Simulation summary

We ran r²SCAN+rVV10 on AlGaMo (P3₂12, No. 153) and found that its magnetic moment per atom is 0.00 μ_B/atom.

When Al₃MnAs₄ (P4̄3m, No. 215) is calculated with r2SCAN meta-GGA, the magnetic moment per atom is 0.50 μ_B/atom.

We ran r²SCAN+U on Co₈OsO₃₂S₇ (Pm, No. 6) (remark: the magnetic order is undecided) and found that its magnetic moment per atom is 0.21 μ_B/atom.

When Re₃VTa₂ (P6₃/mmc, No. 194) is calculated with r2SCAN meta-GGA, the magnetic moment per atom is 0.00 μ_B/atom.

When Sb₂S₃ (R3̄m, No. 166) is calculated with r²SCAN+rVV10, the magnetic moment per atom is 0.00 μ_B/atom.

When NiAcC₂ (P4/nmm, No. 129) is calculated with r2SCAN meta-GGA, the magnetic moment per atom is 0.00 μ_B/atom.

We ran r2SCAN meta-GGA on OsBeSi (P3112) and found that its magnetic moment per atom is 0.00 μ_B/atom.

When Ti₁₀N₁₃ (C2/m, No. 12) is calculated with r2SCAN meta-GGA, the magnetic moment per atom is 0.00 μ_B/atom.

We ran r²SCAN+rVV10 on SiTeSe (Cc) and found that its magnetic moment per atom is 0.00 μ_B/atom.

When Zr₈O₃N₆ (R3̄m, No. 166) is calculated with r2SCAN meta-GGA, the magnetic moment per atom is 0.00 μ_B/atom.

When orthorhombic GeS (Pnma, No. 62) is calculated with HSE06 hybrid DFT, the magnetic moment per atom is 0.00 μ_B/atom.

When ordered Hf₀.₅Zr₀.₅Fe₂Si (P4/mmm, No. 123) is calculated with r2SCAN meta-GGA, the magnetic moment per atom is 0.00 μ_B/atom.

We ran r2SCAN meta-GGA on Hf4Sn2N3 (Cmcm) and found that its magnetic moment per atom is 0.00 μ_B/atom.

We ran r²SCAN+U on MnCaF₄ (P4/mmm, No. 123) and found that its magnetic moment per atom is 0.00 μ_B/atom.

When In₂MgTe₄ (Pmn2₁, No. 31) is calculated with r²SCAN+rVV10, the magnetic moment per atom is 0.00 μ_B/atom.

When Hf4Te9 (P-3m1) is calculated with r²SCAN+rVV10 (remark: the magnetic order is undecided), the magnetic moment per atom is 0.04 μ_B/atom.

We ran r2SCAN meta-GGA on Zr₂O₃S (P2₁, No. 4) and found that its magnetic moment per atom is 0.00 μ_B/atom.

When Re₂Ta₄KSb₄ (P4/mmm, No. 123) is calculated with r²SCAN+rVV10, the magnetic moment per atom is 0.00 μ_B/atom.

When MoVO₅ (P4/n, No. 85) is calculated with r²SCAN+U+rVV10, the magnetic moment per atom is 0.00 μ_B/atom.

When BaSr9Be4Ti2N12 (P21/m) is calculated with r2SCAN meta-GGA, the magnetic moment per atom is 0.00 μ_B/atom.

When double perovskite DySr₂SbO₆ is calculated with r2SCAN meta-GGA (remark: 4f moments left out), the magnetic moment per atom is 0.00 μ_B/atom.

When CsFe6Co14Ga10 (P-4m2) is calculated with r2SCAN meta-GGA (remark: the magnetic order is undecided), the magnetic moment per atom is 1.11 μ_B/atom.

We ran r2SCAN meta-GGA on VTaO₅ (Pnma, No. 62) and found that its magnetic moment per atom is 0.00 μ_B/atom.

When ordered In₀.₅Ga₀.₅Te₀.₅Se₀.₅ (P6₃mc, No. 186) is calculated with r²SCAN+rVV10, the magnetic moment per atom is 0.00 μ_B/atom.

When TiNi2Si2 (I4/mmm) is calculated with r2SCAN meta-GGA (remark: the magnetic order is undecided), the magnetic moment per atom is 0.07 μ_B/atom.

We ran r2SCAN meta-GGA on Al₂Re₃Mo (P4mm, No. 99) and found that its magnetic moment per atom is 0.00 μ_B/atom.

When Cu4Si4As4SeS3 (Pm) is calculated with HSE06 hybrid DFT, the magnetic moment per atom is 0.00 μ_B/atom.

We ran r2SCAN meta-GGA on SnGe2Si (I-42d) and found that its magnetic moment per atom is 0.00 μ_B/atom.

When Cs3Ga7Si6Sb4 (F-43m) is calculated with r²SCAN+rVV10, the magnetic moment per atom is 0.00 μ_B/atom.

We ran r2SCAN meta-GGA on Zr2Te (P4/nmm) and found that its magnetic moment per atom is 0.00 μ_B/atom.

We ran r²SCAN+rVV10 on ThCs₂O₃ (C2/m, No. 12) and found that its magnetic moment per atom is 0.00 μ_B/atom.

When Sc₃C₂ (C2/m, No. 12) is calculated with r2SCAN meta-GGA (remark: the magnetic order is undecided), the magnetic moment per atom is 0.20 μ_B/atom.